Calculated properties

Crystal	Space group	System	Method	Remark	Result
AlAu$_{2}$Sr$_{2}$	Fdd2	$\mathrm{Al_{Au}}^{0}$ defect, simulation box of 30 atoms	r2SCAN+rVV10	-	density of states within about 0.4 eV of the Fermi level 0.539 states/eV per atom
Fe$_{3}$VZr$_{2}$	R-3m	$\mathrm{Cu_{Fe}}$ defect, on 1 of 12 sublattice sites	r2SCAN	doubtful	density of states within about 0.4 eV of the Fermi level 0.854 states/eV per atom; spin polarisation near the Fermi level -1.94 %; net spin moment of the cell 9.995 μB; largest spin moment on one atom 1.960 μB
Co	-	thin (0001)-oriented layer, thickness ≈ 10 Å	PBEsol	-	lattice constant a 2.452 Å; mean distance to the nearest neighbour 2.401 Å; height between the outermost atoms 7.840 Å
Bi$_{3}$SbTe$_{6}$	P2$_{1}$/m	-	LDA	-	mean electron mass 0.13 m_e
ZrSn2S5Se	Cm	-	LDA	-	volume 22.2 Å³/atom
Ga$_{2}$MnTa$_{3}$C$_{2}$	P3m1	$\mathrm{Mo_{Ta}}$ defect (site 2 of 3), on 1 of 12 sublattice sites	r2SCAN	doubtful	net spin moment of the cell 11.77 μB
LaZrNi8B2	P6/mmm	neutral La-on-Ni antisite (6-fold site), 36-atom cell	PBEsol	-	density of states within about 0.4 eV of the Fermi level 0.565 states/eV per atom
Mg4ZrZn5	P4/mmm	-	HSE06	doubtful: it includes the strain energy of another functional's geometry	energy of formation -0.11 eV/atom
ZrIrP	P-62m	-	PET-MAD-S 1.6 (machine-learned potential)	-	shear modulus (Hill average) 84.24 GPa; Young's modulus (Hill average) 220.9 GPa; elastic constant C11 325.7 GPa; elastic constant C12 141.8 GPa; elastic constant C13 135.5 GPa; elastic constant C33 281.5 GPa
Ga$_{6}$Zn$_{2}$Ba	P4/mmm	$\mathrm{Li_{Ga}}$ defect (10-fold site), on 1 of 24 sublattice sites	PBEsol	-	substitution energy -0.76 eV
Cu$_{5}$Au	P-62m	(10-10) slab, 15.6 Å thick	r2SCAN	-	mean distance to the nearest neighbour 2.521 Å; distance between the film's outermost nuclei 14.15 Å; shortest distance between two atoms 2.416 Å
Hf$_{6}$NS	P-31c	-	HSE06	-	density of states within about 0.4 eV of the Fermi level 0.370 states/eV per atom